Calculated properties

SCAN predicts that monoclinic ordered Hf0.375Ti0.625Si in Pm, #6 has a mean density of states in a window of roughly ±0.4 eV centred on EF of 0.351 states/eV per atom.
LDA gives a freestanding sheet of GeSe (on the lattice of GeTe) a lowest zone-center optical phonon frequency (negative if imaginary) of 28.93 cm-1.
PBEsol predicts that trigonal In3PSb2 in P3m1, #156 has a V/N of 31 Å³ per atom.
MACE-MPA-0 (machine-learned potential) gives ScIn2B3N6 in P31m an E_form of -0.2 eV/atom.